DFT results

- Ba6PdPt2Au (R3): r²SCAN DOS at the Fermi level 0.65 per eV per atom
- LaPtSbO6 (#149): r²SCAN elastic stiffness C11 254 GPa, elastic stiffness C12 142 GPa, elastic stiffness C13 108 GPa, elastic stiffness C33 171 GPa, elastic stiffness C44 60.1 GPa, elastic stiffness C15 17.9 GPa
- SrN2 (#15): r²SCAN avg. Bader vol. (Sr) 17.1 Å^3, avg. Bader vol. (N) 14.6 Å^3
- ZrCoNiZn (F-43m): r²SCAN computed band gap Eg 0.00 eV